First-principles data

Task: estimate the r2SCAN + a Boltzmann size-effect model result for tetragonal Lu1 Os2 Si2 [I4/mmm] ((110) single crystal, transport along [1$\bar{1}$1], fully diffuse surface scattering (p = 0)) (remark: not checked against measurements; its bulk resistivity comes from a calculation that missed its lab check).
Answer: ρ(295 K) of a square wire, w = h = 5 nm 38.5 uOhm cm, ρ(295 K) of a square wire, w = h = 10 nm 28.3 uOhm cm and ρ(295 K) of a square wire, w = h = 20 nm 23.2 uOhm cm

Q: What does PBEsol + a Boltzmann size-effect model give for MAX-phase Ti$_{2}$AlN (grain-boundary-free, perfectly rough surfaces (p = 0), orientationally averaged) (remark: not checked against measurements; its bulk resistivity comes from a calculation that missed its lab check)?
A: The ρ(295 K) of a square wire, w = h = 5 nm is 46.7 uOhm cm, the ρ(295 K) of a square wire, w = h = 10 nm is 32.0 uOhm cm, the ρ(295 K) of a square wire, w = h = 20 nm is 24.7 uOhm cm and the ρ(295 K) of a square wire, w = h = 50 nm is 20.5 uOhm cm.